DFT results

* a-InGaZnO4 model prepared by cooling at 270 K/ps, O atom (bonded to 1 In, 1 Ga and 1 Zn at 1.87 to 2.14 Å), defect-free, quenched sample 7: r2SCAN with semicore states (remark: such values missed their lab check; a learned potential made the glass) quadrupole coupling C_Q of ¹⁷O 3.30 MHz